First-principles data

PET-OMat-S (machine-learned potential) predicts that Ag2HgSiSe3Te (space group Cm) (+1.5% biaxial strain in the (001) plane) has a ΔE vs. the undeformed cell of 1.676 meV/atom and an avg. in-plane stress (+ = tension) of 0.610 GPa.
PET-OMat-S (machine-learned potential) predicts that InAl2NAs2 (space group P3m1, trigonal) (-0.5% biaxial strain in the (0001) plane) has a ΔE vs. the undeformed cell of 0.565 meV/atom and an avg. in-plane stress (+ = tension) of -0.858 GPa.
MACE-MPA-0 (machine-learned potential) predicts that Hf3TaN4 (space group Pmm2, orthorhombic) (+1.5% uniaxial strain along [100]) has a ΔE vs. the undeformed cell of 3.250 meV/atom and a uniaxial normal stress (compression negative) of 6.044 GPa.
MACE-MPA-0 (machine-learned potential) gives BSi2As (space group I-42d) (+0.75% biaxial strain in the (001) plane) a ΔE vs. the undeformed cell of 0.610 meV/atom and an avg. in-plane stress (+ = tension) of 0.799 GPa.
SevenNet-0 (machine-learned potential) gives SnSi3Ge6 (space group Cm) (+3.38% shear strain between [010] and [100]) a ΔE vs. the undeformed cell of 1.649 meV/atom and a shear stress of 0.660 GPa.
r²SCAN predicts that HfO2 (space group P42/nmc) (+3% uniaxial strain along [001]) has a ΔE vs. the undeformed cell of 8.231 meV/atom and a uniaxial normal stress (compression negative) of 7.990 GPa.
rigid-ion Morse (force field) gives Mg3ZnO4 (space group Pmmm) (+2.4% biaxial strain in the (001) plane, other dimensions held) a ΔE vs. the undeformed cell of 13.10 meV/atom and an avg. in-plane stress (+ = tension) of 8.761 GPa.
r2SCAN+SOC gives HfSeH2 (space group Pmn21) (+2% uniaxial strain along [100]) a ΔE vs. the undeformed cell of 3.135 meV/atom and a uniaxial normal stress (compression negative) of 4.112 GPa.
SevenNet-l3i5 (machine-learned potential) gives Hf2TiZr6Ag3 (space group Cmmm) (+3% biaxial strain in the (001) plane) a ΔE vs. the undeformed cell of 3.892 meV/atom and an avg. in-plane stress (+ = tension) of 0.883 GPa.
PBEsol gives AcAg2BS4 (space group I222, orthorhombic) (-1.2% uniaxial strain along [100]) a ΔE vs. the undeformed cell of 0.584 meV/atom and a uniaxial normal stress (compression negative) of -0.822 GPa.
PET-OMAD-S (machine-learned potential) gives Ba2LaNbO6 (space group I4/m, tetragonal) (+0.8% uniaxial strain along [100]) a ΔE vs. the undeformed cell of 0.249 meV/atom and a uniaxial normal stress (compression negative) of 0.640 GPa.
r²SCAN predicts that CdHg5Te6 (space group P3m1, trigonal) (+1.6% uniaxial strain along [0001], other dimensions held) has a ΔE vs. the undeformed cell of 1.858 meV/atom and a uniaxial normal stress (compression negative) of 1.044 GPa.
r²SCAN predicts that ZnHgTi2O6 (space group R3, rhombohedral) (+2.4% uniaxial strain along [0001]) has a ΔE vs. the undeformed cell of 3.336 meV/atom and a uniaxial normal stress (compression negative) of 3.943 GPa.
r²SCAN predicts that CaAgRhH6 (space group F-43m, cubic) (+1.5% uniaxial strain along [001], other dimensions held) has a ΔE vs. the undeformed cell of 0.647 meV/atom and a uniaxial normal stress (compression negative) of 1.421 GPa.
PET-OMAD-S (machine-learned potential) predicts that PdAlTe4 (space group C2/m, monoclinic) (-2.4% biaxial strain in the (001) plane) has a ΔE vs. the undeformed cell of 10.04 meV/atom and an avg. in-plane stress (+ = tension) of -2.864 GPa.
HSE06 predicts that CoB (space group Pnma, orthorhombic) (-1.5% biaxial strain in the (010) plane) has a ΔE vs. the undeformed cell of 6.124 meV/atom and an avg. in-plane stress (+ = tension) of -9.026 GPa.
rVV10 gives 3R-WS2 (space group R3m) (+6.75% shear strain between [11-20] and [0001]) a ΔE vs. the undeformed cell of 3.757 meV/atom and a shear stress of 0.933 GPa.
optB88-vdW predicts that Pt5Au (space group P4/mmm) (-2.4% biaxial strain in the (001) plane) (remark: doubtful) has a ΔE vs. the undeformed cell of 11.46 meV/atom.
rVV10 gives SbSeCl (space group C2/m) (+3% biaxial strain in the (100) plane, other dimensions held) a ΔE vs. the undeformed cell of 8.528 meV/atom and an avg. in-plane stress (+ = tension) of 1.495 GPa.
PET-OMat-S (machine-learned potential) predicts that AlB2P3 (space group P3m1) (+1.5% uniaxial strain along [0001], other dimensions held) has a ΔE vs. the undeformed cell of 2.893 meV/atom and a uniaxial normal stress (compression negative) of 4.249 GPa.
r2SCAN+D3(BJ) gives SrCaS2 (space group P4/mmm) (+3% biaxial strain in the (001) plane) a ΔE vs. the undeformed cell of 18.43 meV/atom and an avg. in-plane stress (+ = tension) of 3.723 GPa.
EAM (force field) gives Ta2W4Mo (space group R-3m) (-0.8% uniaxial strain along [0001]) a ΔE vs. the undeformed cell of 1.089 meV/atom and a uniaxial normal stress (compression negative) of -2.691 GPa.
LDA predicts that ordered Cd0.75Zn0.25Se (space group Amm2, orthorhombic) (+2.4% shear strain between [010] and [100]) has a ΔE vs. the undeformed cell of 0.507 meV/atom and a shear stress of 0.260 GPa.
r²SCAN gives BeZnS2 (space group P-4m2, tetragonal) (+3% uniaxial strain along [001], other dimensions held) a ΔE vs. the undeformed cell of 5.757 meV/atom and a uniaxial normal stress (compression negative) of 3.891 GPa.